Calculations on the reactant complex of the gas-phase oxidative addition Ru(C6H6) + SiH2Cl2 → RuH(SiHCl2)(C6H6) (triplet) with ωB97X-V yield a sum of Hirshfeld atomic charges Σq over the fragment from reactant 1 of 0.04 e and a sum of atomic spin populations over the first reactant of 2.00.

With r2SCAN+rVV10 with PBEsol's Born charges and ε∞, we obtain for rutile TiO2 with 1 Ge for Ti in 8 formula units (stress-free, space group C2/m, the ideal rutile cell's axes a ≤ b, single domain at 0 K and fixed strain) (remark: this method missed its lab check; undoped rutile TiO2 comes out much too soft) a mean zero-frequency dielectric permittivity ε(0) of 136, an a-axis static dielectric constant of 127, an ε_b(0) of 127 and a static dielectric tensor component ε_cc of 154.

Calculations on Si→Ni substitution (Si in place of Ni) at the Σ3 (112)[1-10] symmetric tilt GB in CsCl-structure NiAl (one impurity atom per 0.80 nm²) with PBEsol (remark: not checked against measurements) yield a solute binding energy at the most stable site relative to a substitutional site in bulk NiAl, negative if bound of -0.58 eV.

Calculations on the reaction Si-O + H2 → Si-H + H-O of one molecule with one Si-O bond in SiOCN glass (H atomic fraction 11%, model stoichiometry Si40O40N18C10H14) (one representative bond, r = 1.63 Å, attacked atom Si (neighbors O ×2, N ×1, C ×1), leaving atom O (neighbors Si ×2, bond angle 126°)) with rev-vdW-DF2 on r2SCAN+rVV10 geometries (remark: the same calculation in r2SCAN+rVV10 missed its lab check on reaction energies; the glass is a bond-switching model; the attacked bond doesn't fully break) yield an overall reaction energy from the free gas molecule and guest-free glass to the product (negative if downhill) of 2.04 eV.

Calculations on H2 adsorbed on amorphous SiO2 with 4.1 OH per nm², carrying the product of O-H* + Mo(NtBu)2(NMe2)2 → O-Mo(NtBu)2(NMe2)* + HNMe2 (1.45 nm² cell) with transition-state theory on optB88-vdW//r2SCAN+rVV10 (remark: not checked against measurements; one patch of a glass that a learned potential made; the slab has a lower form) yield an Arrhenius activation energy of molecular desorption at 250 °C of 0.01 eV, a log10 of the first-order rate constant for molecular desorption in s⁻¹ at 150 °C of 12.4, a log10 of the first-order rate constant for molecular desorption in s⁻¹ at 250 °C of 12.4, a log10 of the first-order rate constant for molecular desorption in s⁻¹ at 350 °C of 12.4 and a log10 of the first-order rate constant for molecular desorption in s⁻¹ at 450 °C of 12.4.

With r2SCAN, we obtain for a Zn atom (bonded to 4 O; 3.25 Å from the defect) at interstitial H (charge -1; as H on metal; nearest metals Zn at 1.6 Å, Ga at 2.6 Å, Zn at 2.6 Å, Zn at 3.0 Å and Ga at 3.1 Å) in amorphous gallium zinc oxide with an atomic Ga:Zn ratio of 1:1 (remark: not checked against measurements; a learned potential made the glass; usually not the lowest form at this charge; without the cell's charged background, about 0.2 eV higher per unit of positive charge; with the core hole its sign may differ) an initial-state zinc 1s core-electron binding energy minus its mean value in the film without defects of 0.38 eV and a Zn 1s binding energy shift in the initial-state approximation, relative to the same atom without the defect of 0.04 eV.

Calculations on CF3C(O)CO_ads on rhodium (211) with rev-vdW-DF2 yield a total net Bader charge summed over the adsorbate atoms of -0.82 e, a ΔΦ (after minus before adsorption) at one adsorbate per 1.07 nm² of 0.56 eV and a wavenumber of the stiffest harmonic adsorbate mode of 1395 1/cm.

Calculations on the Nb vacancy on Si-terminated C40 NbSi2(10-11) (bulk-terminated surface) with PBEsol (remark: the same calculation in r2SCAN missed its lab check on pure metals' adatoms; its lowest form is Si vacancy plus Nb vacancy plus Si adatom; a lower path may exist; may depend on the cell's size; may not be converged with the cell's size; uses lower magnetic states in which it wasn't relaxed; another, rearranged cut of this plane is lower; this ideal face wouldn't be stable in equilibrium) yield a migration barrier parallel to [010] of 4.10 eV, an activation energy Q for [010] diffusion, formation plus migration, at exact stoichiometry and 300 °C of 4.31 eV, an E_TS − E(lowest metastable state) on the migration path along [010] of 2.87 eV and a saddle-point energy for hopping along [010], referenced to the unreconstructed defect of 3.25 eV.